Computed values

Formula & Space group & Functional & Electron band mass [m_0] \\
\hline
SnGe2O6 & C222 & DFT-LDA & 0.39 \\
HfF2I2 & Cmmm & DFT-LDA & 1.11 \\
Sb4AlGaN6 & Cm & LAK & 1.01 \\
Sn3GeSi2N8 & Pm & DFT (PBEsol) & 0.24 \\